Computed values

NiTe2(0001) [P-3m1] deposited on GaAs(111)B [F-43m] was studied in r2SCAN+rVV10 (remark: this method failed a lab check: work of separation), where its W_sep equals 0.72 J/m².

Within r2SCAN+rVV10, TiW(100) [Fd-3m] [bcc (100)] deposited on Pd2B(010) [Pnnm] is found to have a W_sep of 3.87 J/m², a d_min (film–substrate) of 2.28 angstrom and a work function difference (film minus the substrate) of -0.68 eV.

Mo(110) [Im-3m] deposited on BaMoO4(001) [I41/a] was studied in r2SCAN+rVV10 (remark: this method failed a lab check: work of separation), where its W_sep equals 1.42 J/m².

TlErS2(0001) [R-3m] deposited on Ba2ZnSb2(110) [Ibam] was studied in r2SCAN+rVV10, where its W_sep equals 0.67 J/m², its d_min (film–substrate) equals 3.16 angstrom and its interface dipole equals 0.48 eV.